compound & symmetry & theory & volume [Å³ per atom] \\
\hline
Tl2HSI & P4mm & PET-OMat-S (machine-learned potential) & 31.9 \\